Computed values

r2SCAN+rVV10 run on CsCuZrSe3 in Cmcm finished: theoretical density = 5.51 g/cm3, energy above the lowest-energy combination of other phases = -89 meV/atom, cohesive energy (E_coh) = 4.52 eV atom⁻¹
r2SCAN+rVV10 run on KBaAs in P63/mmc finished: energy release (−ΔE) on reactive uptake of O2 = 8.29 eV per molecule, relative mass taken up as O2 in the first step = 1.6 %
PBE run on orthorhombic BaCa3Cu in Cmcm, No. 63 finished: E_form = -0.05 eV atom⁻¹
r2SCAN+D4 run on monoclinic BiSb2S2 in C2/m, No. 12 finished: theoretical density = 6.18 g/cm3, energy above the lowest-energy combination of other phases = 25 meV/atom
r2SCAN run on hexagonal Hf5Tl in P-62m, No. 189 finished: mean atomic volume = 22.2 Å³ per atom
r2SCAN run on Ba2TiO4 in C2/m, temperature: 300 finished: κ_L along the highest-κ direction at 300 K (r2SCAN, BTE) = 1.59 W/mK, κ_L (avg., isotopically pure, 300 K, r2SCAN-BTE) = 1.37 W/mK, τ_4ph⁻¹/τ_tot⁻¹ for heat-carrying modes (r2SCAN-BTE, T = 300 K) = 24 %, κ-weighted median phonon MFP (r2SCAN, BTE, 300 K) = 4.4 nm, a-axis lattice thermal conductivity at 300 K (r2SCAN, phonon BTE) = 1.23 W/mK, component of the lattice thermal conductivity tensor along b at 300 K (DFT-r2SCAN, BTE) = 1.28 W/mK
r2SCAN+U run on Li3Al2VO6 in C2/m finished: site magnetic moment (max.) = 1.53 μ_B, spontaneous magnetization = 0.00 T, energy advantage of parallel spin alignment over the best alternative arrangement = -3 meV per magnetic atom
r2SCAN run on NH4SnI5 in P-42m finished: E_form = -0.42 eV atom⁻¹
PBE run on rhombohedral CsGeF5 in R-3c, No. 167 finished: mean atomic volume = 20.8 Å³ per atom
r2SCAN run on CsCl-type nickel beryllide finished: theoretical density = 6.48 g/cm3, cohesive energy (E_coh) = 4.69 eV atom⁻¹, density of states at the Fermi level = 0.535 per eV per atom [measured: density 6.25 g/cm³ (B2)]
HSE06 run on cubic LiScSi in F-43m, No. 216 finished: calculated E_gap = 1.06 eV
r2SCAN+U+rVV10 run on rhombohedral molybdenum trichloride in R32, No. 155 finished: net magnetic moment μ = 0.00 μB/atom